PBEsol run on MgRuNiAl (space group F-43m) finished: B_0 = 156 GPa
PBEsol run on Zn2Cd2BeS5 (space group Imm2) finished: B_0 = 74 GPa
PBEsol run on AgPdCa (space group Imma) finished: B_0 = 88 GPa
PET-OMAD-S (machine-learned potential) run on HfTiGaC (space group P-3m1) finished: B_0 = 134 GPa
PBEsol run on In4Ga3N7 (space group R3m) finished: B_0 = 151 GPa
PBEsol run on BiLaO2Se (space group I4mm) finished: B_0 = 77 GPa
GAM run on Zn2HgTe3 (space group Imm2) finished: B_0 = 31 GPa
PBEsol run on Ni3CoCr (space group Cm) finished: B_0 = 241 GPa
EAM (force field) run on AlCuMg (space group Imma) finished: B_0 = 84 GPa
PBEsol run on ZrPtCu2 (space group Cmcm) finished: B_0 = 157 GPa
PET-OMat-S (machine-learned potential) run on Sc4TiVCo6 (space group C2/m) finished: B_0 = 127 GPa
PET-OMat-S (machine-learned potential) run on MnCr2S4 (space group P-1) (remark: doubtful) finished: B_0 = 66 GPa
MACE-MPA-0 (machine-learned potential) run on Nb4W3Al (space group Pmmm) finished: B_0 = 225 GPa
Stillinger-Weber (force field) run on Cd3Hg2SeTe4 (space group R3m) finished: B_0 = 45 GPa
PBEsol run on Na2Se5 (space group C2/m) finished: B_0 = 29 GPa
PBEsol run on AlCuSTe (space group I2_12_12_1) finished: B_0 = 70 GPa
PBEsol run on CrV3 (space group Fm-3m) finished: B_0 = 217 GPa
PET-OMat-S (machine-learned potential) run on Ga2InCo3Sc6 (space group Cmmm) finished: B_0 = 93 GPa
PBEsol run on Cd2KCsAs2 (space group P-3m1) finished: B_0 = 28 GPa
PBEsol run on Be2LiKSb2 (space group P-3m1) finished: B_0 = 38 GPa
GFN1-xTB (tight binding) run on Ga2Al2P3Sb (space group Amm2) finished: B_0 = 69 GPa
SevenNet-l3i5 (machine-learned potential) run on Ga2MgO3Se (space group P1) finished: B_0 = 70 GPa
PET-MAD-S 1.6 (machine-learned potential) run on Cd3Mg3SeTe5 (space group P3m1) finished: B_0 = 38 GPa
r²SCAN run on ZnYGaSe2STe (space group P1) (remark: doubtful: it relaxed to a cell whose proportions differ from the given one's by over 8%) finished: B_0 = 32 GPa